Formula & Symmetry & System & Method & Remark & Result \\
\hline
Cs2ZrSe3 & Cmcm & Nb substituting for Zr, 1 in 4 & HSE06 & - & a-axis length 13.32 Å; length of lattice vector b 9.561 Å; lattice parameter c 7.133 Å; average bond length at the dopant site (5 nearest neighbors) 2.559 Å; volume change per atom -0.985 % \\
Sn3Ge5 & Cm & Sb substituting for Sn (site 3 of 3), 1 in 12 & PBEsol & - & N(E) within ~0.4 eV of EF 0.191 states/eV per atom \\
LaInO & P4/nmm & - & HSE06 & doubtful & N(E) within ~0.2 eV of EF 0.355 states/eV per atom \\
Zr3Pt4Si4 & Immm & neutral B_{i} defect, relative to the pure elements, supercell of 33 atoms & PBEsol & - & energy of formation 2.1 eV \\